According to AFQMC, K2AlH5 (P4/mmm) has an atomisation energy per atom of 2.430 eV per atom.
At the AFQMC level, rhombohedral CaSrSTe (R3m) shows an atomisation energy per atom of 4.375 eV per atom.
According to AFQMC, AlAsGeSe (P3m1) has an atomisation energy per atom of 3.762 eV per atom.
According to AFQMC, wurtzite MgSe (P63mc) has an atomisation energy per atom of 3.595 eV per atom. When MgSe (phase not stated) is measured, the cohesive energy is 662 kJ/mol (heats of formation).
According to AFQMC, tetragonal AgH2N (P-42_1m) has an atomisation energy per atom of 2.874 eV per atom.
According to AFQMC, CaAgAsO4 (I-4) has an atomisation energy per atom of 4.451 eV per atom.
According to AFQMC, AgZnNO4 (I-4) has an atomisation energy per atom of 3.240 eV per atom.
According to AFQMC, SrClI (P3m1) has an atomisation energy per atom of 3.847 eV per atom.
At the AFQMC level, monoclinic Si2S3O (C2) shows an atomisation energy per atom of 4.817 eV per atom.
According to AFQMC, zinc-blende SiGe (F-43m) has an atomisation energy per atom of 4.368 eV per atom.
According to AFQMC, AsNO (Cc) has an atomisation energy per atom of 3.781 eV per atom.
At the AFQMC level, KRbAl2O4 (I-4) shows an atomisation energy per atom of 5.318 eV per atom.